DFT results

We ran r²SCAN+rVV10 on KTlIn2TeSe3 (#5) and found that its energy of formation is -0.83 eV per atom.

When BeAl2SiN4 (#31) (temperature: 300) is calculated with Boltzmann equation in PET-MAD, on a structure that the potential relaxed and DFT didn't, the mean lattice thermal conductivity at 300 K by the Boltzmann equation in a learned potential is 82.30 W/(m K), the lattice thermal conductivity in its best direction at 300 K by the Boltzmann equation in a learned potential is 90.62 W/(m K), the lattice thermal conductivity in its worst direction at 300 K by the Boltzmann equation in a learned potential is 67.36 W/(m K), the ratio of the best direction's lattice thermal conductivity to the worst's at 300 K by the Boltzmann equation in a learned potential is 1.35, the mean lattice thermal conductivity with one isotope of each element at 300 K by the Boltzmann equation in a learned potential is 82.89 W/(m K) and the mean width of the phonons, as a share of their frequency, at 300 K by the Boltzmann equation in a learned potential is 0.29 %.

We ran r2SCAN on Lu3SnSe2 (Immm) and found that its energy of formation is -1.47 eV per atom.

We ran HSE06 on BaLaNb2O3N3 (P1) and found that its energy of formation is -2.15 eV per atom.

When Ra2LuPaO6 (#225) is calculated with PBE0, the calculated least direct gap is 6.30 eV, the calculated band gap with spin-orbit coupling is 5.94 eV, the density is 9.36 g/cm³ and the energy above competing phases is -83 meV/atom.

When Na4Pd2O (#129) is calculated with PBEsol, the resistivity at 300 K is 11.3 μΩ cm.

We ran HSE06 on LiSbO2 (Pbcn) and found that its calculated band gap is 4.13 eV.

We ran r²SCANh on Li5Sc4TiIr4TlSn5 (#82) and found that its electronic permittivity is 17.77, its lowest optical vibration at Γ is 78 cm⁻¹ and its highest vibration at Γ, with the longitudinal shift is 413 cm⁻¹.